Compound & Space group & Method & Remark & Bulk-to-shear modulus ratio & Compressional wave velocity [km s⁻¹] & Shear sound velocity [km s⁻¹] & Average speed of sound [km s⁻¹] & Debye characteristic temperature [K] & Minimum phonon thermal conductivity [W m⁻¹ K⁻¹] \\
\hline
monoclinic Mg$_{2}$AuZn intermetallic & P2$_{1}$/m, monoclinic & DFT (r2SCAN) & metallic, and in good metals electrons carry most of the heat & 2.02 & 3.89 & 2.12 & 2.37 & 269 & 0.66 \\